With r2SCAN with independent particles and G0W0's gap, at 589 nm, we obtain for cassiterite (stannic oxide) (gap: G0W0, wavelength: 589, thickness: 500) a sub-direct-gap refractive index n(589 nm) of 1.94 and a birefringence Δn at 589 nm for a photon energy below the direct gap of 0.075.
With strained cells' stresses (r2SCAN), we obtain for WNa6P4 (#186) a longitudinal (P-wave) modulus fed into AMSET of 54 GPa.
Calculations on Ca2SiB2O7 (P-421m) with r2SCANh yield a theoretical minimum direct band gap of 7.69 eV, a ρ_calc of 3.33 g/cm^3 and an E_compound − E_competing phases of -2 meV atom⁻¹.
Calculations on Sr3(AsO4)2 (R-3m) with ensemble Monte Carlo (on r2SCAN's valleys corrected by HSE06) (remark: with imaginary phonons left out) yield a transient electron drift velocity averaged over the initial 50 nm at 20 kV/cm of 0.06 10⁷ cm/s and an electron drift velocity under an applied field of 20 kV/cm of 0.063 10⁷ cm/s.